Simulation summary

GGA-PBEsol run on Ti3PdAl2 in Cmmm, (100) surface, 7.6 Å film finished: density of states within about 0.2 eV of the Fermi energy = 1.233 states/eV per atom
HSE run on TaWN in P31m, (10-10) surface, 4.5 Å film finished: density of states within about 0.2 eV of the Fermi energy = 0.732 states/eV per atom
HSE run on Y5PtSe4 in I4/mmm, (100) surface, 6.0 Å film (remark: doubtful) finished: density of states within about 0.2 eV of the Fermi energy = 0.495 states/eV per atom
LDA run on ordered Sr0.5Ca0.5Ag in P4/mmm finished: density of states within about 0.2 eV of the Fermi energy = 0.791 states/eV per atom, ⟨vF⟩ = 4.781 10⁵ m/s
r²SCAN run on RhPtPd2Ga2, (110) film, about 7 Å thick (on the ordered crystal's own axes), with In for the outermost Ga finished: density of states within about 0.2 eV of the Fermi energy = 0.608 states/eV per atom
rMS-RPBEl run on Ta2WTiC4 in I-4m2 finished: density of states within about 0.2 eV of the Fermi energy = 0.342 states/eV per atom
HSE run on Hf5Zn in P4/mmm, (110) surface, 6.7 Å film finished: density of states within about 0.2 eV of the Fermi energy = 1.087 states/eV per atom
GGA-PBEsol run on Ta2SnSe4 in Imm2, (100) surface, 3.4 Å film (remark: doubtful) finished: density of states within about 0.2 eV of the Fermi energy = 0.684 states/eV per atom
GGA-PBEsol run on RhPtPd4, (001) film, about 13 Å thick (on the ordered crystal's own axes), with Ag for the outermost Pd (remark: doubtful) finished: density of states within about 0.2 eV of the Fermi energy = 1.836 states/eV per atom, maximum local spin moment = 0.748 μ_B
r2SCAN+rVV10 run on V4Cr in R-3m, (10-11) surface, 6.9 Å film finished: density of states within about 0.2 eV of the Fermi energy = 1.242 states/eV per atom
SOGGA run on BeAg2SnTe4 in I-42m finished: density of states within about 0.2 eV of the Fermi energy = 0.188 states/eV per atom
HSE run on TaW in P-1, (010) surface, 10.5 Å film finished: density of states within about 0.2 eV of the Fermi energy = 0.611 states/eV per atom